Simulation summary

We ran WC on B2 PtSc and found that its electronic density of states near the Fermi level (within about 0.2 eV) is 0.629 states/eV per atom and its average Fermi velocity is 6.877 10⁵ m/s. When tungsten zirconium silicide (W2ZrSi2) (I4/mmm) is calculated with PBEsol, the density is 10.49 g/cm^3, the ⟨d_NN⟩ is 2.503 angstrom, the lattice constant a is 3.838 angstrom, the length of lattice vector c is 11.07 angstrom and the ⟨d⟩ from the W site to its 4 NNs is 2.521 angstrom. When barium tin ruthenium oxide (Ba2SnRuO6) (P4/mmm) is calculated with SevenNet-0 (machine-learned potential), the average volume per atom is 14.2 Å³ per atom. We ran PBE on magnesium cobalt tin sulfide (MgCo2Sn2S2) (C2/m) and found that its computed E_gap is 0.00 eV.